Computed values

tetragonal HfZrRh6 (space group P4/mmm)
functional: HISS+SOC
density of states within about 0.2 eV of the Fermi level: 0.501 states/eV per atom

tetragonal RuRh2Pt (space group I-4m2), +1.5% uniaxial strain along [001], other dimensions held
functional: mBEEF
density of states within about 0.2 eV of the Fermi level: 1.123 states/eV per atom
mean Fermi velocity: 4.661 10⁵ m/s
energy relative to the unstrained cell: 3.833 meV/atom
uniaxial stress, positive in tension: 6.844 GPa

Cd7Sn (space group Fm-3m)
functional: HSE06 hybrid DFT
density of states within about 0.2 eV of the Fermi level: 0.289 states/eV per atom
elastic constant C11: 70.05 GPa
elastic constant C12: 35.39 GPa
elastic constant C44: -9.77 GPa

SrHg2Sn2 (space group I4/mmm)
functional: OFR2
density of states within about 0.2 eV of the Fermi level: 0.273 states/eV per atom

LaPdCuZn (space group R3m), -2.4% biaxial strain in the (11-20) plane
functional: optB88-vdW
density of states within about 0.2 eV of the Fermi level: 0.552 states/eV per atom
mean Fermi velocity: 5.212 10⁵ m/s
mean in-plane stress, positive in tension: -3.053 GPa

Nb5In3 (space group Cmmm)
functional: DFT (PBEsol)
density of states within about 0.2 eV of the Fermi level: 0.630 states/eV per atom

tetragonal Sc3Al (space group I4/mmm), on the lattice of Sc3Ga
functional: HSE06 hybrid DFT
density of states within about 0.2 eV of the Fermi level: 0.413 states/eV per atom
mean Fermi velocity: 3.237 10⁵ m/s

V3Cu (space group Cmmm), at 20 GPa
functional: rSCAN
density of states within about 0.2 eV of the Fermi level: 0.787 states/eV per atom
mean Fermi velocity: 3.732 10⁵ m/s

tetragonal Nb5In (space group P4/mmm)
functional: TM
density of states within about 0.2 eV of the Fermi level: 0.792 states/eV per atom

orthorhombic W2CoCu (space group Pmm2)
functional: BEEF-vdW
density of states within about 0.2 eV of the Fermi level: 0.831 states/eV per atom
mean Fermi velocity: 3.225 10⁵ m/s

tetragonal ScY3Ag2 (space group P4/mmm)
functional: SG4
density of states within about 0.2 eV of the Fermi level: 1.002 states/eV per atom

rhombohedral ZnSnTe2 (space group R-3m)
functional: DFT (PBEsol)
density of states within about 0.2 eV of the Fermi level: 0.216 states/eV per atom

cubic tantalum monocarbide, +0.75% shear strain between [001] and [110]
functional: LDA (VWN)
density of states within about 0.2 eV of the Fermi level: 0.318 states/eV per atom
mean Fermi velocity: 9.331 10⁵ m/s

cubic Ca2PdPt (space group Fm-3m)
functional: DFT-LDA
density of states within about 0.2 eV of the Fermi level: 0.225 states/eV per atom

MnCoZn4 (space group P4/mmm), -3% uniaxial strain along [100]
functional: r2SCAN meta-GGA
density of states within about 0.2 eV of the Fermi level: 0.438 states/eV per atom
spin polarisation near the Fermi level: -44.84 %
largest spin moment on one atom: 3.942 μB

tetragonal TaSi2 (tantalum disilicide) (space group P4/nmm)
functional: mBEEF
density of states within about 0.2 eV of the Fermi level: 0.312 states/eV per atom

LaGe2 (space group R-3m)
functional: HSEsol
density of states within about 0.2 eV of the Fermi level: 0.486 states/eV per atom
mean Fermi velocity: 5.548 10⁵ m/s

hexagonal MgCuAs (space group P63/mmc)
functional: vdW-DF3-opt1
density of states within about 0.2 eV of the Fermi level: 0.090 states/eV per atom

A15 V3Au, -1.6% biaxial strain in the (110) plane
functional: HSE06 hybrid DFT
density of states within about 0.2 eV of the Fermi level: 0.776 states/eV per atom
energy relative to the unstrained cell: 9.017 meV/atom
mean in-plane stress, positive in tension: -6.447 GPa

NbMoSSe3 (space group P3m1)
functional: HSE06+D3(BJ)
density of states within about 0.2 eV of the Fermi level: 0.339 states/eV per atom

trigonal HfTi2VN4 (space group P3m1)
functional: revTPSS
density of states within about 0.2 eV of the Fermi level: 0.504 states/eV per atom

tetragonal MgTa2Zr (space group P4mm)
functional: LAK
density of states within about 0.2 eV of the Fermi level: 0.923 states/eV per atom

rhombohedral Cu2CrBr6 (space group R-3), on the lattice of Cu2MoBr6
functional: rVV10
density of states within about 0.2 eV of the Fermi level: 1.083 states/eV per atom
spin polarisation near the Fermi level: 68.32 %
largest spin moment on one atom: 2.792 μB

orthorhombic Y2RuPdZn (space group Imm2), on the lattice of Y2RuNiZn
functional: optB88-vdW
density of states within about 0.2 eV of the Fermi level: 0.576 states/eV per atom

cubic Sc6SiGeC2 (space group Fm-3m), -0.8% biaxial strain in the (001) plane
functional: v2-sregTM
density of states within about 0.2 eV of the Fermi level: 0.462 states/eV per atom

orthorhombic PtNiGeSi (space group Pmm2), at 5 GPa
functional: DFT-LDA
density of states within about 0.2 eV of the Fermi level: 0.230 states/eV per atom
mean Fermi velocity: 6.520 10⁵ m/s

trigonal YLaAl2Si2 (space group P-3m1)
functional: WC
density of states within about 0.2 eV of the Fermi level: 0.254 states/eV per atom

tetragonal BaMgZnGa2 (space group I-4m2)
functional: r2SCAN+D3(BJ)
density of states within about 0.2 eV of the Fermi level: 0.412 states/eV per atom

tetragonal Rh2PdSb (space group I4/mmm)
functional: OFR2
density of states within about 0.2 eV of the Fermi level: 1.004 states/eV per atom
mean Fermi velocity: 3.108 10⁵ m/s

ZrAgAl (space group P-6m2), +1.5% uniaxial strain along [0001], other dimensions held
functional: SOGGA
density of states within about 0.2 eV of the Fermi level: 0.681 states/eV per atom
mean Fermi velocity: 3.662 10⁵ m/s
energy relative to the unstrained cell: 1.348 meV/atom
uniaxial stress, positive in tension: 2.029 GPa

SrPd2As2 (space group I4/mmm)
functional: BLYP
density of states within about 0.2 eV of the Fermi level: 0.444 states/eV per atom

tetragonal Hf3ZrRh2 (space group P4/mmm)
functional: vdW-DF2
density of states within about 0.2 eV of the Fermi level: 0.869 states/eV per atom